Calculated properties

Task: estimate the HISS result for a Sc<sub>Al</sub> center in alpha-alumina in #167 (net magnetization 0 μB (q = 0), 1 μB (q = -1)).
Answer: generalised configuration coordinate offset ΔQ between the 0 and -1 charge states 1.10 amu^½ Å and largest shift in atomic position between the relaxed 0 and -1 charge states 0.11 angstrom

Q: What does r2SCAN give for a W<sub>Hf</sub> center in ferroelectric orthorhombic hafnium oxide (net magnetization 2 μB (q = -2), 1 μB (q = -3)) (remark: one charge is never the lowest (negative U))?
A: The generalised configuration coordinate offset ΔQ between the -2 and -3 charge states is 7.21 amu^½ Å and the largest shift in atomic position between the relaxed -2 and -3 charge states is 0.37 angstrom.

Task: estimate the DD-r2SCAN result for the (V<sub>N</sub>–Ge<sub>Al</sub>) defect complex in 2H-aluminum nitride (M<sub>tot</sub> = 0 μ_B at q = 0, M<sub>tot</sub> = 1 μ_B at q = -1, metastable state at q = 0) (remark: one charge is never the lowest (negative U)).
Answer: generalised configuration coordinate offset ΔQ between the 0 and -1 charge states 1.56 amu^½ Å and largest shift in atomic position between the relaxed 0 and -1 charge states 0.17 angstrom

Q: What does r2SCAN give for a Ni<sub>Zr</sub> center in m-zirconia (net magnetization 1 μB (q = -1), 2 μB (q = -2))?
A: The generalised configuration coordinate offset ΔQ between the -1 and -2 charge states is 1.97 amu^½ Å and the largest shift in atomic position between the relaxed -1 and -2 charge states is 0.23 angstrom.

Q: What does HSE06 give for Si on C's site next to interstitial O in 4H-SiC in P63mc (on the quasi-cubic site of C, net spin 0 μB at charge +2 and 1 μB at charge +1, in a metastable form at charge +2) (remark: one charge is never the lowest (negative U))?
A: The generalised configuration coordinate offset ΔQ between the +2 and +1 charge states is 3.67 amu^½ Å and the largest shift in atomic position between the relaxed +2 and +1 charge states is 0.44 angstrom.

Q: What does HSE06 give for the (Bi<sub>Si</sub>–Bi<sub>Si</sub>) defect complex in diamond cubic silicon (net magnetization 0 μB (q = +2), 1 μB (q = +1)) (remark: one charge is never the lowest (negative U); the pair isn't bound at some charges; depends on the cell's size)?
A: The generalised configuration coordinate offset ΔQ between the +2 and +1 charge states is 0.43 amu^½ Å and the largest shift in atomic position between the relaxed +2 and +1 charge states is 0.02 angstrom.

Task: estimate the r2SCAN result for the (Zr<sub>Si</sub>–Ga<sub>Si</sub>) defect complex in low quartz (silica) (M<sub>tot</sub> = 2 μ_B at q = +1, M<sub>tot</sub> = 1 μ_B at q = 0, metastable state at q = +1) (remark: the same atoms are lower as another defect; one charge would lose its carrier to a band; depends on the cell's size).
Answer: generalised configuration coordinate offset ΔQ between the +1 and 0 charge states 0.90 amu^½ Å and largest shift in atomic position between the relaxed +1 and 0 charge states 0.08 angstrom

Q: What does r2SCAN give for an Au<sub>Hf</sub> center in ordered Hf<sub>0.5</sub>Zr<sub>0.5</sub>O<sub>2</sub> in #7 (net magnetization 0 μB (q = +1), 1 μB (q = 0))?
A: The generalised configuration coordinate offset ΔQ between the +1 and 0 charge states is 3.89 amu^½ Å and the largest shift in atomic position between the relaxed +1 and 0 charge states is 0.44 angstrom.

Q: What does r2SCAN give for the (C<sub>N</sub>–B<sub>Si</sub>) defect complex in beta-silicon nitride in #176 (N site with Si coordination number 3 and average bond distance 1.74 Å, supercell moment 1 μB for charge -1, 0 μB for charge -2, metastable atomic arrangement for charge -1) (remark: the pair isn't bound at some charges)?
A: The generalised configuration coordinate offset ΔQ between the -1 and -2 charge states is 0.93 amu^½ Å and the largest shift in atomic position between the relaxed -1 and -2 charge states is 0.08 angstrom.